According to LAK, the neutral point defect V_Y in YIn3N4 (Pm-3m) (32-atom cell) (remark: doubtful: the average over energy may be far from the value at the Fermi level itself, and can even change the other way) has an electronic density of states near the Fermi level (within about 0.4 eV) of 0.569 states/eV per atom.

According to GGA-PBEsol, Pd substituting for Ru (site 7 of 9) in Ru9Ir7 (P3m1) (11.1% Pd) has an electronic density of states near the Fermi level (within about 0.4 eV) of 0.955 states/eV per atom.